Calculated properties

[DFT (r2SCAN)] ZrMgLa2O6 (P21/c): stiffness matrix element C44 = 95.8 GPa, stiffness matrix element C55 = 83.8 GPa, stiffness matrix element C66 = 70.6 GPa, stiffness matrix element C15 = 2.1 GPa, stiffness matrix element C25 = 2.5 GPa, stiffness matrix element C35 = -6.9 GPa
[DFT (r2SCAN)] RhRuNiCr (Pmmm): Cr 3d PDOS at E_F (states/eV/Cr atom) = 0.77, Ni 3d PDOS at E_F (states/eV/Ni atom) = 0.63, Ru 4d PDOS at E_F (states/eV/Ru atom) = 1.08, Rh 4d PDOS at E_F (states/eV/Rh atom) = 0.57
[r2SCAN+U] MoGdCa2O6 (P21/c): number of electrons in occupied 2p states per O atom = 5.0, occupied O 2p band centre relative to the VBM = -3.68 eV
[r2SCAN shifted to the HSE06 gap] SnV2O7 (Pa-3): lowest photon energy with direct absorption coefficient α_dir ≥ 10 μm⁻¹ = 4.68 eV, α_direct at λ = 589 nm = 0.00 per μm, maximum theoretical PV efficiency for a 0.5-micrometer-thick absorber (direct absorption only) = 0.0 %
[r2SCAN+rVV10] OsRb2Br6 (I4/mmm): average electron effective mass = 6.40 m_0
[DFT (r2SCAN)] Nb5Sn2Ge (I4/mcm): Nb 4d PDOS at E_F (states/eV/Nb atom) = 0.73, Sn 5s PDOS at E_F (states/eV/Sn atom) = 0.014, Sn 5p PDOS at E_F (states/eV/Sn atom) = 0.14, Ge 4s PDOS at E_F (states/eV/Ge atom) = 0.015, Ge 4p PDOS at E_F (states/eV/Ge atom) = 0.080
[DFT (r2SCAN)] Pd2EuGe (Pnma): absolute value of the nuclear quadrupole coupling constant of palladium = 110 MHz, highest pure quadrupole resonance frequency of palladium = 30.3 MHz, zz component of the Ge electric-field-gradient tensor in its principal axis system = 4.53 ×10²¹ V/m², Ge quadrupolar asymmetry parameter η_Q = 0.60, absolute value of the nuclear quadrupole coupling constant of germanium = 21.5 MHz, highest pure quadrupole resonance frequency of germanium = 3.47 MHz
[DFT (r2SCAN)] ZrAl2 (P63/mmc): ħω_p = 1.70 eV, RMS Fermi velocity = 2.81 ×10⁵ m/s, λ × ρ_0 = 54.7 ×10⁻¹⁶ Ω m², ħω_p,min = 1.59 eV, maximum Drude plasma frequency = 1.90 eV, product of resistivity and electron mean free path along the most favourable axis = 45.6 ×10⁻¹⁶ Ω m²
[r2SCAN+rVV10] TiMnTe4 (C2/m): absolute value of the spin moment μ_S at the Mn site (SOC included) = 3.70 μ_B, absolute value of the spin moment μ_S at the Ti site (SOC included) = 0.20 μ_B, total spin magnetization with SOC = 3.43 μB per formula unit
[r2SCAN+rVV10] SnTmTlBr6 (P312): Tm–Br nearest-neighbor distance = 2.76 Å, Sn–Br nearest-neighbor distance = 2.96 Å, Tl–Br nearest-neighbor distance = 3.27 Å
[r2SCAN shifted to the HSE06 gap + SOC] PbRbAs (P3m1): ordinary index n_o at 589 nm (E ⊥ c) = 3.71, index of refraction for c-polarized light (589 nm) = 2.72
[DFT (r2SCAN)] PaP2 (P4/nmm): ⟨ε_2^inter⟩ (800–2500 nm) = 17
[DFT (r2SCAN)] RuMnCrGe (F-43m): ħω_p = 3.79 eV, RMS Fermi velocity = 4.00 ×10⁵ m/s, λ × ρ_0 = 14.4 ×10⁻¹⁶ Ω m², transport spin polarization = 82 %
[r2SCAN+rVV10] CsNp2S5 (Immm): energy above the convex hull = 57 meV/atom, cohesion energy = 4.90 eV atom⁻¹, density = 6.24 g/cm³, SOC-corrected formation energy = -1.646 eV atom⁻¹
[r2SCAN+rVV10] Ba3OS2 (P-3m1): average electron effective mass = 0.47 m_0
[DFT (r2SCAN)] Fe2NbB2 (I4/mmm): mean atomic volume = 10.1 Å3/atom
[DFT (r2SCAN)] Al6La4O15 (C2/c): number of electrons in occupied 2p states per O atom = 5.0, occupied O 2p band centre relative to the VBM = -1.73 eV
[DFT (r2SCAN)] VPtAl2 (P4/mmm): Re(ε) at 633 nm = 2.1, ε″(633 nm) = 13
[DFT (r2SCAN)] YSbO4 (C2/c): electron effective mass along a direction 2° from [001] = 0.36 m_0, m_e* along b = 0.46 m_0, m_e* at 2° from the (100) plane normal = 0.50 m_0
[r2SCAN+rVV10] NaBr·2H2O (P21/c): bulk modulus = 20 GPa
[r2SCAN shifted to the HSE06 gap + SOC] TlH2I (Pmmn): refractive index n_a at 589 nm = 2.56, index of refraction along b at a wavelength of 589 nm = 2.53, index of refraction for c-polarized light (589 nm) = 2.26
[DFT (r2SCAN)] Zn4AgNi (C2/m): bulk modulus = 116 GPa
[DFT (r2SCAN)] BiGaNi2Ti2 (I-42d): electron DOS effective mass = 1.2 m_0, 300 K effective density of conduction-band states N_C = 3.5e+19 cm^-3, spacing of the two lowest CBs = 0.00 eV, effective mass of a hole (m*_h) = 1.4 m_0, m_dh* = 4.4 m_0, N_V (300 K) = 2.3e+20 cm^-3
[r2SCAN+rVV10] C12H14ClN5O2S (P-1): number of electrons in occupied 2p states per N atom = 3.3, occupied N 2p band centre relative to the VBM = -5.23 eV, number of electrons in occupied 3p states per S atom = 4.4, occupied S 3p band centre relative to the VBM = -1.54 eV, number of electrons in occupied 3p states per Cl atom = 5.1, occupied Cl 3p band centre relative to the VBM = -3.55 eV